{"compound": "NiP2O7", "space_group": "P-1, triclinic", "method": "r2SCAN+U shifted to the HSE06 gap", "n(589 nm) at 53° from the a axis": 2.38, "RI at 589 nm (33° from the c axis)": 2.89, "n(589 nm) at 44° from the a axis": 3.45}